First-principles data

Crystal, System, Theory, ⁶⁷Zn quadrupolar coupling constant C_Q [MHz], Voronoi spin population of the atom [electrons]
zinc oxide (ZnO), "Pb_Zn defect, charge +1, spin 1/2, about C3v symmetry, nucleus: Zn with 4 O at 1.94 to 2.00 Å, 3.34 Å from the atom with the most spin, mean of 6 alike", PBEsol on HSE06 geometries, 9.14, 0.003